(100) orthorhombic magnesium silicon nitride surface (space group Pna2_1), 10.6 Å thick film; PBE (remark: doubtful: it includes the strain energy of another functional's geometry); surface energy: 2.01 J/m2
(11-20) MgHgSeTe surface (space group R3m), 9.0 Å thick film; MACE-MPA-0+D3(BJ) (machine-learned potential); surface energy: 0.34 J/m2